formula & symmetry & case & method & remark & result \\
\hline
K₂TeO₄ & I4/mmm & - & RS-DDH & - & calculated smallest direct gap 5.013 eV \\
ZnMoN₂ & P6₃/mmc & biaxially strained by +0.5% in the (0001) plane & AM05 & - & energy relative to the unstrained cell 0.910 meV/atom; mean in-plane stress, positive in tension 3.208 GPa \\
MgCdInBi & Pmmm & - & MACE-MPA-0 (machine-learned potential) & doubtful: it relaxed to a cell whose proportions differ from the given one's by over 8% & volume 26.1 Å³/atom \\
ScBiSb₂Se₂Te₄ & Pm & biaxially strained by +1.5% in the (010) plane, cell otherwise fixed & rVV10 & - & calculated smallest direct gap 0.626 eV \\
Fe6Al3VSi2 & Cmmm & - & PET-OMat-S (machine-learned potential) & - & volume 11.2 Å³/atom \\
C54 TiSi2 & Fddd & -1.2% uniaxial strain along [001] & PBEsol+DMFT & - & largest lasting moment of a d shell in the paramagnet 0.063 μB; largest instantaneous moment of a d shell 1.637 μB; mass enhancement of the quasiparticles 1.094 \\
Hf₂AlN & C2/m & - & DFT (PBEsol) & - & density of states within about 0.4 eV of the Fermi level 0.351 states/eV per atom \\
Sc₃InN₄ & I4/mmm & -1% [001] uniaxial strain & HSE06 hybrid DFT & - & calculated smallest direct gap 1.791 eV \\